DFT results

MnGa$_2$S$_2$Se$_2$ in P1 was studied in M08-HX, where its net magnetic moment μ equals 0.7 μB/atom.
Within DFT (PBEsol), Y$_2$CoCuC in P4/mmm (at the lattice parameters of Y$_2$CoPdC) is found to have a net magnetic moment μ of 0.0 μB/atom.
Mn$_3$Zn$_2$Al in Cmmm was studied in r2SCAN meta-GGA, where its net magnetic moment μ equals 1.6 μB/atom.
Within r2SCAN meta-GGA, TiMn2Ga in Fm-3m (-2.4% biaxial strain in the (001) plane) (remark: doubtful) is found to have a net magnetic moment μ of 1.2 μB/atom.
Within DFT (PBEsol), InMnGaF6 in P312 is found to have a net magnetic moment μ of 0.6 μB/atom.
Within r2SCAN meta-GGA, MnCo2In3 in Cmmm is found to have a net magnetic moment μ of 1.0 μB/atom.
Within r2SCAN meta-GGA, InFeB$_2$O$_6$ in R$\bar{3}$ (+2% [11$\bar{2}$0] uniaxial strain, lateral dimensions fixed) (remark: not the ground state) is found to have a net magnetic moment μ of 0.5 μB/atom.
Ru2Co2PtNi in P4/mmm was studied in DFT-LDA, where its net magnetic moment μ equals 0.6 μB/atom.
FeTl$_3$ in P4$_2$/mnm was studied in HSE06 hybrid DFT, where its net magnetic moment μ equals 0.7 μB/atom.
Within PBEsol+U+SOC, half-Heusler DyPtBi is found to have a net magnetic moment μ of 1.6 μB/atom.
Li$_3$UO$_4$ in I4/mmm was studied in LDA+U, where its net magnetic moment μ equals 0.1 μB/atom.
CoNiGa$_2$ in P4/mmm was studied in r²SCAN+rVV10, where its net magnetic moment μ equals 0.3 μB/atom.
Within DFT-LDA, TiVMo2O6 in R3 (+1.2% biaxial strain in the (0001) plane) (remark: doubtful) is found to have a net magnetic moment μ of 0.1 μB/atom.
Within optB88-vdW, GeMoTe$_3$ in R$\bar{3}$ is found to have a net magnetic moment μ of 0.5 μB/atom.
Within optB86b-vdW, MnSn$_2$ in Pnnm (remark: not the ground state) is found to have a net magnetic moment μ of 0.9 μB/atom.
Within HSE06 hybrid DFT, CdMnTe$_2$ in Pmm2 (at the lattice parameters of CdZnTe$_2$) is found to have a net magnetic moment μ of 1.2 μB/atom.
Within MN15-L, PdNiF$_6$ in R$\bar{3}$ is found to have a net magnetic moment μ of 0.2 μB/atom. In experiments on it, the saturation moment per atom is 0.177 μB (LiSbF6 type, 4.2 K, magnetization vs 1/H).
IrCoNi$_2$Si$_2$ in P4mm was studied in r²SCAN+SOC, where its net magnetic moment μ equals 0.2 μB/atom.
Within DFT (PBEsol), FePtPdNi$_5$ in P4/mmm is found to have a net magnetic moment μ of 0.8 μB/atom.
orthorhombic CuGeO$_3$ (-0.5% (001) biaxial strain) was studied in optB86b-vdW+U (remark: not the ground state), where its net magnetic moment μ equals 0.2 μB/atom.
NbMn$_4$Cd in F$\bar{4}$3m was studied in HSE06 hybrid DFT, where its net magnetic moment μ equals 2.2 μB/atom.
NiGeO$_3$ in R$\bar{3}$ was studied in DFT (PBEsol), where its net magnetic moment μ equals 0.4 μB/atom.
Within r²SCAN+SOC, Mn3ZnC in Pm-3m is found to have a net magnetic moment μ of 2.0 μB/atom. Measurements on Mn3ZnC (Pm-3m) find a saturation moment per atom of 0.948 μB (perovskite, ferromagnetic, per Mn atom).
Within rev-vdW-DF2, V$_3$PtS$_3$Se$_5$ in P3m1 is found to have a net magnetic moment μ of 0.2 μB/atom.
Within r²SCAN+SOC, MnRu$_3$Ga$_2$ in P$\bar{3}$m1 is found to have a net magnetic moment μ of 0.4 μB/atom.
magnetite (Fe3O4) in Fd-3m (+3% uniaxial strain along [001], other dimensions held) was studied in HSE06 hybrid DFT, where its net magnetic moment μ equals 2.0 μB/atom. Measurements on unstrained Fe3O4 (Fd-3m) find a saturation moment per atom of 0.6 μB (0 K).
AuMnO2 in C2/m (on the lattice of AgMnO2) was studied in SCAN, where its net magnetic moment μ equals 1.0 μB/atom.
Within v2-sregTM, FePd$_4$Au in Pmmm is found to have a net magnetic moment μ of 0.7 μB/atom.
Within TASK, OsHBr6 in C2/m (at 8 GPa) is found to have a net magnetic moment μ of 0.0 μB/atom.
MnPd$_5$ in P$\bar{6}$2m ([1$\bar{1}$00]–[11$\bar{2}$0] shear strain: +2.25%) was studied in r2SCAN meta-GGA (remark: not the ground state), where its net magnetic moment μ equals 0.9 μB/atom.
Within SCAN, HfVSi$_2$O$_7$ in C2 (under 1.5 GPa) is found to have a net magnetic moment μ of 0.3 μB/atom.
Within DFT (PBEsol), tetragonal PrCo2B2 (praseodymium cobalt boride) in No. 139 is found to have a net magnetic moment μ of 0.4 μB/atom. Experimentally, PrCo2B2 (I4/mmm) has a saturation moment per atom of 0.334 μB.